First-principles data

* bilayer of boron phosphide on WSSe (S-W-Se from the bottom) in AbA Cb stacking, bottom-up stacking notation, uppercase anions, strained into a commensurate 1×1 cell: LDA (remark: not checked against measurements) energy relative to AbA Ba stacking -25.89 meV per unit cell, interlayer spacing between the facing atomic planes 3.291 Å, electrostatic potential step (vacuum above minus below) 838.2 mV, interlayer shear mode of rigid layers 29.2 cm-1, interlayer breathing mode of rigid layers 55.1 cm-1
* boron phosphide layer on MoSSe (Se bottom, Mo middle, S top) in AbA Ac stacking, bottom-up stacking notation, uppercase anions, strained into a commensurate 1×1 cell: rev-vdW-DF2 (remark: not checked against measurements; sensitive to the choice of valence shells) energy relative to AbA Ba stacking 26.83 meV per unit cell, interlayer spacing between the facing atomic planes 3.632 Å